Computed values

glassy InGaZnO4, H atom (neighbours Ga at 1.62 Å (which has 3 O), In at 2.21 Å (5 O); nearest O at 2.58 and 2.97 Å) at an O vacancy holding one H (charge +1; as H on metal; the missing O was bonded to 2 In and 1 Ga; nearest metals Ga at 1.8 Å, In at 2.2 Å, In at 3.0 Å, Ga at 3.7 Å and Ga at 3.7 Å); DFT-r2SCAN (remark: such values missed their lab check, which had only other elements; a learned potential made the glass); quadrupole coupling C_Q of ²H: 0.060 MHz; field-gradient asymmetry η: 0.35